Simulation summary

Calculations on Au2AgAl [Immm] with SevenNet-0 (machine-learned potential) yield a bulk modulus of 111 GPa.